Calculated properties

At the rVV10 level, monoclinic TiSn2Se6 [C2/m] (on the lattice of ZrSn2Se6) shows a lowest zone-center optical phonon frequency (negative if imaginary) of -102.5 1/cm.